crystal  space group  case  method  IP [eV]
Ba3BAsS7  #62  (001) surface plane, outermost layer half a plane of S, subsurface As, from the bulk band edges  r2SCAN+rVV10  5.86
Sr2LaCu2GaO7  #46  (310) surface plane, outermost layer Cu, subsurface Sr, from the bulk band edges  r2SCAN meta-GGA  4.00
C2H6K3O8P  P-1  (100) surface, ending in half a plane of O over H, from the bulk band edges  r2SCAN+rVV10  5.78
C2H3KS3  #14  (100) surface plane, outermost layer H, subsurface 2 H, C and 2 S, from the bulk band edges  HSE06 hybrid DFT  5.44
SrS2  #140  (100) surface plane, outermost layer S, subsurface Sr, from the bulk band edges  r2SCAN meta-GGA  4.55
CaMoO3  P21/c  (100) surface, ending in CaO over O, from the bulk band edges  HSE06 hybrid DFT  2.72
ZnBeTe2  Pmn21  (122) surface, ending in Te over Zn2Be2Te2, from the bulk band edges  HSE06 hybrid DFT  5.50
Ba6TeSe2S3  #12  (71-2) surface plane, outermost layer Ba2SeS (out of Ba6TeSe2S3), subsurface Ba6TeSe2S3, from the bulk band edges  HSE06 hybrid DFT  4.61
Cu2MoO4  Fddd  (110) surface, ending in O over Cu2MoO2, from the bulk band edges  r2SCAN meta-GGA  5.85
AgAlTeS  #24  (110) surface plane, outermost layer AgAlTe2, subsurface S, from the bulk band edges  r2SCAN+rVV10  5.66
MnGeS4  C2/m  (100) surface, ending in 2 S over MnGe, from the bulk band edges  r2SCAN+rVV10  6.36
Ge3Sb4O12  #220  (100) surface plane, outermost layer half a plane of Ge, subsurface 2 O, from the bulk band edges  r2SCAN meta-GGA  6.65